Calculated properties

MoHfV₂O₈ [Cmm2], (010) surface, 10.0 Å film; PET-OMat-S (machine-learned potential); surface energy 0.7 J/m²
Cu₂Ag₃ [P4/nmm], (101) surface, 8.4 Å film; EAM (force field); surface energy 1.2 J/m²
zinc-blende beryllium oxide, (110) surface, 8.1 Å film; HISS (remark: doubtful: it includes the strain energy of another functional's geometry); surface energy 1.6 J/m²
Al₂Zn₂Ca [P4/nmm], (110) surface, 6.2 Å film; HSE06 (remark: doubtful: it includes the strain energy of another functional's geometry); surface energy 1.1 J/m²
Ca2Pd2Bi [C2/c], (010) surface, 8.5 Å film; r2SCAN+SOC; surface energy 0.8 J/m²
IrNaS₂ [P3̄m1], (112̄0) surface, 5.4 Å film; PET-OMat-S+D3(BJ) (machine-learned potential); surface energy 1.4 J/m²
Zr₂N₂Se [P6₃/mmc], (101̄1) surface, 9.2 Å film; HSE06; surface energy 1.7 J/m²
AlNi₅ [P6̄2m], (101̄0) surface, 11.2 Å film; r2SCAN; surface energy 2.5 J/m²
Al₅GaMn₄ [C2/m], (010) surface, 7.9 Å film; r2SCAN; surface energy 1.6 J/m²
anti-post-perovskite V₃PN, (110) surface, 5.9 Å film; r2SCAN; surface energy 2.2 J/m²
ZnNiIrTa [I4̄m2], (100) surface, 7.8 Å film; HSE06 (remark: doubtful: it includes the strain energy of another functional's geometry); surface energy 2.6 J/m²
Mo₅Ta [P3̄m1], (112̄0) surface, 4.5 Å film; EAM (force field); surface energy 2.2 J/m²